DFT results

MgSb2H4F16 (P-1)
functional: r2SCAN+rVV10
avg. Bader vol. (Mg): 4.5 Å^3
avg. Bader vol. (Sb): 8.2 Å^3
avg. Bader vol. (H): 0.9 Å^3
avg. Bader vol. (F): 14.9 Å^3

Mg2Ni (I4/mcm)
functional: r2SCAN meta-GGA
avg. Bader vol. (Mg): 8.0 Å^3
avg. Bader vol. (Ni): 34.4 Å^3

Cu3Zn3(AsO4)4 (P21/c)
functional: r2SCAN+U
avg. Bader vol. (Cu): 10.1 Å^3
avg. Bader vol. (Zn): 9.5 Å^3
avg. Bader vol. (As): 7.7 Å^3
avg. Bader vol. (O): 13.9 Å^3

Sr2RhIr3Si4 (P-4m2)
functional: r2SCAN meta-GGA
avg. Bader vol. (Sr): 16.2 Å^3
avg. Bader vol. (Rh): 19.4 Å^3
avg. Bader vol. (Ir): 24.9 Å^3
avg. Bader vol. (Si): 12.4 Å^3

CsTl2NpBr8 (P2/m)
functional: r2SCAN+U
avg. Bader vol. (Cs): 39.5 Å^3
avg. Bader vol. (Tl): 32.0 Å^3
avg. Bader vol. (Np): 19.7 Å^3
avg. Bader vol. (Br): 42.0 Å^3

Fe5CuAl6 (Cmmm)
functional: r2SCAN meta-GGA
avg. Bader vol. (Fe): 16.5 Å^3
avg. Bader vol. (Cu): 15.5 Å^3
avg. Bader vol. (Al): 9.1 Å^3

Ag3CuPd3O8 (C2/m)
functional: r2SCAN+U
avg. Bader vol. (Ag): 22.4 Å^3
avg. Bader vol. (Cu): 9.2 Å^3
avg. Bader vol. (Pd): 11.5 Å^3
avg. Bader vol. (O): 11.8 Å^3

BaZnAl (P-6m2)
functional: r2SCAN meta-GGA
avg. Bader vol. (Ba): 31.2 Å^3
avg. Bader vol. (Zn): 31.8 Å^3
avg. Bader vol. (Al): 26.9 Å^3

C22H14Br2N2 (Pnc2)
functional: r2SCAN+rVV10
avg. Bader vol. (C): 10.3 Å^3
avg. Bader vol. (H): 6.7 Å^3
avg. Bader vol. (N): 17.0 Å^3
avg. Bader vol. (Br): 35.3 Å^3

BaScGa2 (P4/mmm)
functional: r2SCAN meta-GGA
avg. Bader vol. (Ba): 27.9 Å^3
avg. Bader vol. (Sc): 13.0 Å^3
avg. Bader vol. (Ga): 29.7 Å^3

Zr4V3Mn5 (Amm2)
functional: r2SCAN meta-GGA
avg. Bader vol. (Zr): 16.1 Å^3
avg. Bader vol. (V): 15.4 Å^3
avg. Bader vol. (Mn): 17.5 Å^3

ZrPd6Al (P4/mmm)
functional: r2SCAN meta-GGA
avg. Bader vol. (Zr): 12.3 Å^3
avg. Bader vol. (Pd): 17.0 Å^3
avg. Bader vol. (Al): 7.9 Å^3